bare InP(110), surface In atom (bonded to 3 P, and to Cl of the adsorbate; 0.2 Å below the adsorbate-free surface's top heavy atom) beside reacted Cl2 (split into Cl (on In) and Cl (on P)), coverage 0.68 per nm² by r²SCAN on r²SCAN+rVV10 geometries (remark: other products may be lower) => net Bader charge of the indium atom in the ground state 1.09 e, In Bader charge (core-hole state, incl. hole charge) 1.28 e
1T-PtS2 monolayer, free-standing, with adjacent upper-face and lower-face S vacancies at minimum separation and one In atom, at its adsorption site by r²SCAN+rVV10 => In Bader charge 0.60 e, site-projected moment of In (Hirshfeld scheme) 0.01 μ_B, total spin moment of the cell 1 μ_B, shortest In-Pt distance 2.98 Å
In single atom on a free-standing 1H-WSe2 monolayer with a single O-for-Se substitution in the top Se layer, adsorbed from above by r²SCAN+rVV10 => In Bader charge 0.78 e, shortest In-O distance 2.26 Å
hydroxylated bixbyite In2O3(111) substrate with 3.4 × 10¹⁴ bridging OH groups/cm², surface In atom (bonded to 5 O, and to O of the adsorbate; 1.7 Å below the adsorbate-free surface's top heavy atom; one of 2 alike) beside the adsorbed product of the step O-H* + MoO2Cl2 → O-MoO2Cl* + HCl, coverage = 0.56/nm2 by r²SCAN on r²SCAN+rVV10 geometries (remark: the product may have lower forms) => net Bader charge of the indium atom in the ground state 1.93 e, In Bader charge (core-hole state, incl. hole charge) 2.37 e, highest minus lowest initial-state In 3d5/2 core-level shift (CLS) among like atoms 0.17 eV